When Mg2HgZnS4 (space group R3m, no. 160) is calculated with vdW-DF2, the hole mass (harmonic mean over directions) is 0.443 m_e.
We ran r2SCAN on Zn3S2Te (space group P3m1) and found that its hole mass (harmonic mean over directions) is 0.294 m_e.